Simulation summary

| Formula | Symmetry | Method | Result | observed |
|---|---|---|---|---|
| tetragonal CrMo<sub>4</sub>V | P4/mmm, tetragonal | r2SCAN | imaginary dielectric function ε<sub>2</sub> (interband only) at 3 eV 23; imaginary dielectric function ε<sub>2</sub> (interband only) at 5 eV 18 | - |
| rhodochrosite (MnCO3) | R-3c | r²SCAN+U | K<sub>0</sub> 110 GPa | bulk modulus = 107 GPa |
| Mg5Pd | Cmmm | r2SCAN | imaginary dielectric function ε<sub>2</sub> (interband only) at 3 eV 5.6; imaginary dielectric function ε<sub>2</sub> (interband only) at 5 eV 2.5 | - |
| Y2Au6Si3 | P-62m | r2SCAN | Fermi-level DOS projected onto Y 4d orbitals (per eV per Y atom) 0.56; Fermi-level DOS projected onto Au 5d orbitals (per eV per Au atom) 0.10; Fermi-level DOS projected onto Si 3p orbitals (per eV per Si atom) 0.40 | - |
| CaAgAu2 | Pmmn | r2SCAN | CIE 1976 lightness 90; CIELAB a* (+ red, − green) -2; b* (CIELAB color) 6; chroma in the CIE L*a*b* colour space 7 | - |
| orthorhombic PuBrF<sub>2</sub> | Cmcm, orthorhombic | r²SCAN+U | magnetisation μ<sub>0M</sub> 0.76 T | - |
| orthorhombic KGaPO<sub>4</sub>F | Pna2<sub>1</sub>, orthorhombic | r2SCAN | nearest-neighbour P–O distance 1.53 Å; nearest-neighbour Ga–O distance 1.88 Å; nearest-neighbour Ga–F distance 1.94 Å; nearest-neighbour K–F distance 2.63 Å | - |
| triclinic C<sub>12</sub>H<sub>13</sub>N<sub>3</sub>O | P-1, triclinic | r²SCAN+rVV10 shifted to the HSE06 gap | n (λ = 589 nm, E at 43° to c) 1.52; real part of the refractive index at 589 nm with the electric field 45° off the a axis 1.87; n (λ = 589 nm, E at 49° to c) 1.99 | - |
| NaGe3SbTe5 | R3m | r²SCAN + spin-orbit coupling | spin splitting of the valence band 77 meV; CB spin splitting 0.00 meV | - |
| triclinic C<sub>5</sub>H<sub>3</sub>Ag<sub>2</sub>N<sub>2</sub>O<sub>5</sub>V | P-1, triclinic | HSE06 | calculated E<sub>g</sub>^dir 2.93 eV; calculated energy gap including spin-orbit interaction 2.90 eV | - |
| tetragonal Rh<sub>4</sub>CoV<sub>4</sub> | I4/mmm, tetragonal | r2SCAN | Curie temperature T<sub>C</sub> 124 K; mean-field ordering temperature 211 K; Curie–Weiss temperature -80 K; spin-wave bandwidth 223 meV | - |
| monoclinic GeNb<sub>2</sub>Te<sub>4</sub> | P2<sub>1</sub>/c, monoclinic | r²SCAN+rVV10 | calculated lowest direct energy gap with spin–orbit effects 0.31 eV | - |